First-principles data

a-SiO2 functionalized with OH at 4.1 groups/nm², O atom (in a molecule with no bond to the surface; bonded to H and C; accepting 2 H bonds from O, donating an H bond to O) of intact adsorbed tBuOH, 0.69 nm⁻² coverage by PBEsol ΔSCF on r²SCAN+rVV10 geometries (remark: its lab check passed, but had no case like this; one small patch, and a learned potential made the glass; the surface is metastable, as it has a lower form) -> O 1s core-level binding energy (CLBE, from the surface's pre-adsorption vacuum level, aligned to one measured peak) 538.74 eV, O 1s BE shift from the substrate signal 0.58 eV
clean In2O3(111) (bixbyite, space group Ia-3), surface O atom (bonded to H and 3 In; 0.1 Å above the adsorbate-free surface's top heavy atom) beside reacted HBr (split into Br (on In) and H (on O)), 0.56 nm⁻² coverage by r²SCAN ΔSCF on r²SCAN+rVV10 geometries (remark: its lab check passed, but had no case like this; other products may be lower) -> O 1s core-level binding energy (CLBE, from the surface's pre-adsorption vacuum level, aligned to one measured peak) 537.05 eV, O 1s BE shift from the substrate signal 2.11 eV, initial-state contribution to the substrate-referenced oxygen 1s binding-energy shift 0.96 eV, final-state (screening) contribution to the O 1s binding energy shift from the substrate line 1.15 eV